{"formula": "BF3 on Mo(111)", "xc": "r2SCAN+rVV10//rev-vdW-DF2", "remark": "the same calculation in rev-vdW-DF2 missed its lab check on binding energies", "harmonic free energy of adsorption at 10 Pa and 200 °C [eV]": -0.29, "harmonic free energy of adsorption at 10 Pa and 300 °C [eV]": -0.04, "harmonic free energy of adsorption at 10 Pa and 400 °C [eV]": 0.20}